Computed values

NdCo2Si2 in I4/mmm by DFT (r2SCAN) (remark: 4f levels left out) => calculated band gap 0.00 eV